Calculated properties

Crystal  Space group  Functional  Result
tetragonal La2Ni4CuSb3  P-4m2, no. 115  DFT (r2SCAN)  nearest-neighbour bond length d(Ni–Cu) 2.48 Å; nearest-neighbour bond length d(Ni–Sb) 2.48 Å; nearest-neighbour bond length d(La–Ni) 3.30 Å
tetragonal Ag2AuBi  P4/mmm, no. 123  DFT (r2SCAN)  closest Ag–Ag contact distance 3.05 Å; nearest-neighbour bond length d(Au–Bi) 3.05 Å
monoclinic EuHPO4  P21/c, no. 14  DFT (r2SCAN)  nearest-neighbour bond length d(H–O) 0.98 Å; nearest-neighbour bond length d(P–O) 1.52 Å; nearest-neighbour bond length d(Eu–O) 2.49 Å
tetragonal Sr2Cu3AgSn4  P-4m2, no. 115  DFT (r2SCAN)  nearest-neighbour bond length d(Cu–Sn) 2.59 Å; nearest-neighbour bond length d(Ag–Sn) 2.71 Å; nearest-neighbour bond length d(Sr–Sn) 3.46 Å